Computed values

Task: estimate the r²SCAN result for a Ga dangling bond (backed by two As and one O) with added F near the interface of Al2O3 on Ga-terminated GaAs(001) (0.5 Å into the GaAs from interface 2, the lower cation-terminated (001) face of GaAs against Al2O3) (remark: one site in one model; the site was built around H, so may be tight; a lower structure may be missing; not checked against measurements).
Answer: ΔE_rxn for passivation at EF = (EC + EV)/2 of GaAs (molecular F2 reservoir, negative = exothermic) -4.67 eV and energy of passivation by HF with release of 1/2 H2 (exothermic if negative), Fermi level at mid-gap of GaAs -1.86 eV